With rev-vdW-DF2, we obtain for LiGeP (space group R3̄m) a magnetic moment of 0.00 Bohr magnetons per atom.
With r²SCAN+U, we obtain for KMn2F7 (space group Cmce) a magnetic moment of 0.00 Bohr magnetons per atom.
Calculations on SiC (space group Cm) with DFT (PBE) yield a magnetic moment of 0.00 Bohr magnetons per atom.
Calculations on Ba₂BiCoO₆ (space group I4/mmm) with HSE06 hybrid DFT yield a magnetic moment of 0.00 Bohr magnetons per atom.